{"formula": "RhK2CsO2", "sg": "I4/mmm, #139", "case": "+3% biaxial strain parallel to (001), zero out-of-plane strain", "xc": "vdW-DF-cx", "magnetization M [μ_B/atom]": 0.33}
{"formula": "PbMn4Sc4Si3", "sg": "I4mm, #107", "case": "ferromagnetic (101) planes stacked antiferromagnetically", "xc": "rMS-RPBEl", "magnetization M [μ_B/atom]": 0.00}
{"formula": "FeMo2B2", "sg": "P4/mbm, #127", "xc": "r2SCAN+SOC", "magnetization M [μ_B/atom]": 0.47}
{"formula": "TaFeLaBaO6", "sg": "I-4, #82", "case": "under uniaxial strain of -2.4% in the [100] direction", "xc": "M06-SX", "magnetization M [μ_B/atom]": 0.40}
{"formula": "Fe5Sn4Si", "sg": "P4/mmm", "xc": "BEEF-vdW", "magnetization M [μ_B/atom]": 0.06}
{"formula": "Co5Mn4", "sg": "I4/mmm, #139", "xc": "DFT-PBEsol", "magnetization M [μ_B/atom]": 1.88}
{"formula": "Fe2Co9Pd", "sg": "P3m1", "case": "+2% uniaxial strain along [0001]", "xc": "DFT-PBEsol", "magnetization M [μ_B/atom]": 1.66}
{"formula": "Co3PtFe4", "sg": "C2/m, #12", "xc": "DFT-PBEsol", "magnetization M [μ_B/atom]": 1.89}
{"formula": "GaCr3Mn2S8", "sg": "R-3m, #166", "xc": "DFT-HSE06", "remark": "not the ground state", "magnetization M [μ_B/atom]": 1.36}
{"formula": "rosiaite-type NiSb2O6", "sg": "P-31m, #162", "xc": "revTPSS", "magnetization M [μ_B/atom]": 0.22}
{"formula": "SnFeLaBaO6", "sg": "Pc, #7", "case": "ferromagnetic", "xc": "vdW-DF2", "magnetization M [μ_B/atom]": 0.50}
{"formula": "TiBiF6", "sg": "R-3, #148", "case": "under uniaxial strain of +1.5% in the [0001] direction", "xc": "DFT-PBEsol", "magnetization M [μ_B/atom]": 0.12}
{"formula": "Fe3Pt2Ni", "sg": "C2/m", "xc": "DFT-PBEsol", "magnetization M [μ_B/atom]": 1.60}
{"formula": "Pt7CoSi2", "sg": "I4/mmm, #139", "xc": "SCAN", "remark": "doubtful: the cell isn't fully relaxed", "magnetization M [μ_B/atom]": 0.28}
{"formula": "CeSF", "sg": "P4/nmm, #129", "case": "+0.75% isotropic strain within the (001) plane", "xc": "DFT-r2SCAN", "magnetization M [μ_B/atom]": 0.33}
{"formula": "U3RuRh2Sn3", "sg": "P-6", "xc": "DFT-r2SCAN", "magnetization M [μ_B/atom]": 0.71}
{"formula": "Rh2UGe2", "sg": "I4/mmm, #139", "case": "under uniaxial strain of +2.4% in the [100] direction", "xc": "DFT-HSE06", "magnetization M [μ_B/atom]": 0.00}
{"formula": "Ho2CN2O2", "sg": "P-3m1, #164", "xc": "PBEsol+SOC", "magnetization M [μ_B/atom]": 1.11}
{"formula": "FeK2Se2", "sg": "Ibam, #72", "xc": "DFT-PBEsol", "magnetization M [μ_B/atom]": 0.80}
{"formula": "Sn2Co4CuMn", "sg": "P4/mmm, #123", "case": "+0.75% isotropic strain within the (001) plane", "xc": "DFT-PBEsol", "magnetization M [μ_B/atom]": 0.69}
{"formula": "Tl4MnSnF12", "sg": "R-3m", "xc": "PBEsol+U", "magnetization M [μ_B/atom]": 0.17}
{"formula": "V2MnBaK2O8", "sg": "P-3m1, #164", "case": "+1% isotropic strain within the (11-20) plane", "xc": "PBEsol+U", "magnetization M [μ_B/atom]": 0.36}
{"formula": "La2FeRu2Ni", "sg": "C2/m", "xc": "optPBE-vdW", "magnetization M [μ_B/atom]": 0.42}
{"formula": "Ag3NiCo2", "sg": "P3m1, #156", "xc": "DFT-PBEsol", "magnetization M [μ_B/atom]": 0.66}